Computed values

YSc2O4 (space group Cmcm), P substituting for O (next to 2 Sc and 2 Y), 1 in 24 / r2SCAN / unit-cell parameter a: 3.124 Å / lattice constant b: 10.33 Å / unit-cell parameter c: 10.61 Å / avg. dopant–NN distance (4 neighbors): 2.487 Å / ΔV/V (per-atom volumes): 3.192 %
VW2MoSi8 (space group P4/mmm), Sb substituting for Si (next to 5 Si, 4 V and 1 W), 1 in 32 / r2SCAN / D(E) averaged from about 0.4 eV below to about 0.4 eV above EF: 0.202 states/eV per atom
Ba2IrZnO6 (space group Fm-3m), S substituting for O, 16.7% S / r2SCAN (remark: not the ground state) / net spin magnetization integrated over the cell: 3 μ_B / highest spin magnetic moment among all atomic sites: 1.148 μ_B
MgO3Si post-perovskite(110), t_film = 10.3 Å / HISS / EA: 1.7 eV